DFT results

bare cubic TaN(100), distorted, reaction MoO2(acac)2 → C10H13MoO6* + H* (by C-H scission, on the surface's metal atoms; MoO2(acac)2 = bis(acetylacetonato)dioxomolybdenum), 1.54 nm² cell / r2SCAN+rVV10 (remark: crowded by its periodic images; its electronic state is in doubt; other bonds change too; the ideal slab's distortion is peculiar to this cell) / Bader charge of the reacting Ta atom at the transition state 1.95 e / Bader charge of the reacting C atom at the transition state -0.02 e / Bader charge of the reacting H atom at the transition state -0.27 e